Computed values

Task: estimate the PBEsol on HSE06 geometries result for an Al vacancy defect complexed with Al-site Hf (Vac_Al–Hf_Al) in wurtzite AlN in P63mc (charge -1, spin 1/2, about C1 symmetry, nucleus: Al with 4 N at 1.87 to 1.90 Å, 1.87 Å from the atom with the most spin) (remark: the sign means little, as η is near 1).
Answer: ²⁷Al quadrupolar coupling constant 3.67 MHz

Q: What does PBEsol on HSE06 geometries give for O-site C complexed with O-site C (C_O–C_O) in alpha-Al2O3 in R-3c (charge -1, spin 1/2, about C1 symmetry, nucleus: Al with 5 O at 1.81 to 2.12 Å and 1 C at 1.99 Å, 1.99 Å from the atom with the most spin)?
A: The ²⁷Al quadrupolar coupling constant is -12.1 MHz and the net spin within the atom's Voronoi cell is 0.013 electrons.